Calculated properties

| Formula | Space group | Theory | Result |
|---|---|---|---|
| orthorhombic Sc3Si3H2 | Cmcm, No. 63 | DFT (PBEsol) | mass density 3.44 g/cc; density of states at the Fermi energy 0.33 per eV per atom |
| Mo3Re | Fm-3m | r2SCAN with the coupling to phonons | r2SCAN Sommerfeld coefficient 16.08 mJ/(mol K²) |
| Hg(IO3)2 | P21/c | r2SCAN+rVV10 | magnetic moment per atom 0.00 μ_B/atom |
| monoclinic InTlCl2 | P2_1/m, No. 11 | r2SCAN+rVV10 | calculated Eg 1.84 eV |
| Pb3SnSe3I2 | P3m1 | hybrid DFT (HSE06) | calculated direct gap Eg^dir 1.08 eV |
| orthorhombic Sn2OF2 | Amm2, No. 38 | r2SCAN+rVV10 | heat of formation -1.92 eV per atom |
| tetragonal GaAgSiSe4 | I-4, No. 82 | r2SCAN+rVV10 | magnetic moment per atom 0.00 μ_B/atom |
| orthorhombic InYBaTe3 | Imm2, No. 44 | PBE, averaged at 300 K | average hole effective mass 0.40 m₀ |
| RuGa2Sn | P42/mnm | DFT (r2SCAN) | signed spin polarisation of the current (majority +, minority −) 0.0 %; lowest intraband plasma frequency over all polarization directions 0.78 eV; largest plasma energy ħω_p along any direction 1.27 eV; resistivity–MFP product 105.9 10⁻¹⁶ Ω m²; ρ × λ (best axis) 66.9 10⁻¹⁶ Ω m²; ρ0λ along the worst transport axis 149.5 10⁻¹⁶ Ω m² |
| orthorhombic SnGa2As2 | Imm2, No. 44 | DFT (r2SCAN) | mass density 5.40 g/cc; energy above the lowest-energy combination of other phases 81 meV atom⁻¹; atomisation energy per atom 3.22 eV per atom; density of states at the Fermi energy 0.01 per eV per atom |
| hexagonal SrLiSb | P-6m2, No. 187 | r2SCAN+rVV10 | magnetic moment per atom 0.00 μ_B/atom |
| Ag4I3Br | Pm-3m | an optimally tuned hybrid (PBE-based) | SR exact-exchange weight from optimal tuning 35.6 %; quadratic spread of the Wannier function used to tune the functional 2.52 Å² |